First-principles data

PBEsol gives the titanium bismuth selenide TiBiSe₂ (space group P6̄m2) a lowest zone-centre optic mode frequency (negative when imaginary) of 33.71 cm-1.
PBEsol gives CoPt₄Ni intermetallic (space group P4/mmm) a lowest zone-centre optic mode frequency (negative when imaginary) of 68.47 cm-1.